| compound | space group | system | functional | remark | magnetic moment [μB per atom] |
|---|---|---|---|---|---|
| NiPt2Ru3(010) slab | Cm | 5.4 Å slab | DFT (r2SCAN) | - | 0.60 |
| BaWFeP2 | I-4m2 | - | DFT (r2SCAN) | - | 0.48 |
| Ni2PtCo(110) slab | P4mm | 5.5 Å slab | HSEsol | - | 1.12 |
| FeMn(10-10) slab | P-3m1 | 4.2 Å slab | DFT (PBEsol) | doubtful | 0.39 |
| WNb | - | (111)-oriented slab, approximately 7 Å thick, with V on the outermost Nb sites | DFT (r2SCAN) | - | 0.70 |
| FeMn3 | I4/mmm | - | DFT (PBEsol) | doubtful | 0.05 |
| MgMnGe | P4/nmm | (100) surface, 3.8 Å film | DFT (PBEsol) | - | 1.00 |
| CuRb2Cl2Br2(001) slab | Cmce | 10.7 Å slab | LDA+U | doubtful | 0.14 |
| CoPt5Ni4 | P4/mmm | (110) surface, 5.7 Å film | DFT (PBEsol) | - | 0.68 |
| Ni2Cu | C2/c | (010) surface, 8.6 Å film | DFT (r2SCAN) | - | 0.46 |
| Mn4GeS8(001) slab | F-43m | 13.9 Å slab | DFT (r2SCAN) | - | 1.20 |
| YbFe2 | P63/mmc | - | DFT (PBEsol) | doubtful | 0.94 |
| ZnCo2Sc3(101) slab | P4/mmm | 5.9 Å slab | DFT (r2SCAN) | - | 0.17 |
| FeMn2Hf3(110) slab | P4/mmm | 8.8 Å slab | WC | - | 0.59 |
| VTiPb3SrO8 | Amm2 | - | hybrid DFT (HSE06) | - | 0.07 |
| CoVAs | - | (110)-oriented slab, roughly 8 angstroms thick, using the ordered phase's crystallographic axes | DFT (r2SCAN) | doubtful | 0.33 |
| Ni3Fe2Mn | P4/mmm | - | DFT (r2SCAN) | - | 1.81 |
| CoPtCu2 | I-4m2 | - | SCAN+rVV10 | doubtful: the run may have ended in a false, metastable or unconverged electronic or spin state | 0.61 |
| Sn4Ni2Co(110) slab | C2/m | 3.8 Å slab | WC | doubtful | 0.29 |
| CsCuF3 | P4/mbm | - | DFT (r2SCAN) | doubtful | 0.20 |
| FeRh2Ge | I4/mmm | (100) surface, 4.0 Å film | PBEsol+SOC | - | 0.97 |
| MnSr2O3Cl | P4/nmm | - | DFT (PBEsol) | - | 0.57 |
| PdNi4Cu4 | I4/mmm | - | DFT (PBEsol) | - | 0.14 |
| VTi2HfSe8 | P2/m | nanosheet, 2-layer-thick film | rVV10 | - | 0.10 |
| Co5Si | P4/mmm | - | HISS | doubtful: the cells may be in different spin or electronic states, so their differences needn't come from the stated change | 1.28 |
| Cu2NiCo(11-20) slab | P-6m2 | 3.7 Å slab | DFT (PBEsol) | - | 0.62 |
| PrTlTe2 | R-3m | - | HISS | - | 0.52 |
| Al2Co3Mo(110) slab | P4/mmm | 3.9 Å slab | DFT (PBEsol) | doubtful | 0.20 |
| Ni3AgCu2O6 | C2/m | - | DFT (r2SCAN) | - | 0.25 |
| Mn2FePdNi2 | P4mm | - | r2SCAN+rVV10 | - | 2.15 |
| Ni6Fe5Ge(001) slab | Immm | 5.2 Å slab | DFT (r2SCAN) | - | 1.56 |
| CuCd2P2O8(001) slab | P-1 | 6.5 Å slab | DFT-LDA | - | 0.00 |